PBE gives a neutral O vacancy (next to 2 Ta) in TaAsO₅ in P4/nmm, tetragonal (cell size N_atoms = 28) (remark: doubtful: the moment doesn't fit the electron count, so bands are partly filled on this k-mesh) a cell spin magnetic moment of 1.333 μB and a largest atomic spin magnetic moment of 0.508 μB.

r2SCAN+rVV10 predicts that a S-for-Se substitution (next to 3 Bi) in MnBi₂Se₂Te₂ in P1, triclinic (substitution level 1/8) has a cell spin magnetic moment of 0.000 μB and a largest atomic spin magnetic moment of 4.342 μB.

PBE+D3 predicts that a Bi-for-Te substitution (site 1 of 2) in In₄Te₂SeS in P3m1, trigonal (-1% biaxial strain in the (0001) plane (indexed on the ordered cell), 1 in 8) (remark: doubtful: the moment doesn't fit the electron count, so bands are partly filled on this k-mesh) has a cell spin magnetic moment of 0.556 μB and a largest atomic spin magnetic moment of 0.304 μB.

PBEsol predicts that O substituting for H in KRbH2 in P4/mmm (25% O) has a cell spin magnetic moment of 0.936 μB and a largest atomic spin magnetic moment of 0.312 μB.

revPBE gives a neutral Si vacancy (site 2 of 2) in GeSi₅N₈ in I4̄, tetragonal (cell size N_atoms = 28) a cell spin magnetic moment of 4 μB and a largest atomic spin magnetic moment of 0.540 μB.

PBE gives a vanadium-for-Cr substitution in a sheet of GeCrTe₃ (16.7% V-doped) a cell spin magnetic moment of 17 μB and a largest atomic spin magnetic moment of 3.071 μB.

SCAN predicts that a C-for-N substitution (site 5 of 6) in ScInN₂ in Pmm2, orthorhombic (16.7% C-doped) (remark: doubtful: the moment doesn't fit the electron count, so bands are partly filled on this k-mesh) has a cell spin magnetic moment of 0.779 μB and a largest atomic spin magnetic moment of 0.290 μB.

r²SCAN predicts that neutral antisite Ga on the Se sublattice in a sheet of GaSe (cell size N_atoms = 36) has a cell spin magnetic moment of 1 μB and a largest atomic spin magnetic moment of 0.171 μB.

PBE+D3(BJ) predicts that a Zn-for-Ga substitution in In₃GaSe₄ in P3m1, trigonal (substitution level 1/4) (remark: doubtful: the moment doesn't fit the electron count, so bands are partly filled on this k-mesh) has a cell spin magnetic moment of 0.555 μB and a largest atomic spin magnetic moment of 0.022 μB.

PBEsol gives a Sc-for-Ca substitution in CaPdF₆ in R3̄, rhombohedral (substitution level 1/4) a cell spin magnetic moment of 1 μB and a largest atomic spin magnetic moment of 0.210 μB.

LDA predicts that a neutral Sn vacancy in ZnSnO₃ in R32, rhombohedral (cell size N_atoms = 40) has a cell spin magnetic moment of 0.000 μB and a largest atomic spin magnetic moment of 0.000 μB.

LDA gives a neutral N vacancy (site 2 of 2) in beta-Si₃N₄ (cell size N_atoms = 28) a cell spin magnetic moment of 1 μB and a largest atomic spin magnetic moment of 0.204 μB.

SCAN gives Ga substituting for Sn in β-Sn3N4 in P63/m (1 in 12) (remark: doubtful: the run may have ended in a false, metastable or unconverged electronic or spin state) a cell spin magnetic moment of 0.000 μB and a largest atomic spin magnetic moment of 0.000 μB.

PBEsol predicts that neutral H at an interstitial site in α-AlF₃ (cell size N_atoms = 32) has a cell spin magnetic moment of 1 μB and a largest atomic spin magnetic moment of 0.378 μB.

PBEsol gives a neutral O vacancy in rutile TiO₂ in P4₂/mnm, tetragonal (cell size N_atoms = 24) (remark: doubtful: the moment doesn't fit the electron count, so bands are partly filled on this k-mesh) a cell spin magnetic moment of 1.573 μB and a largest atomic spin magnetic moment of 0.268 μB.

WC predicts that a neutral O vacancy (next to 1 Mo) in WMoO₆ in P4mm, tetragonal (cell size N_atoms = 32) (remark: doubtful) has a cell spin magnetic moment of 0.457 μB and a largest atomic spin magnetic moment of 0.135 μB.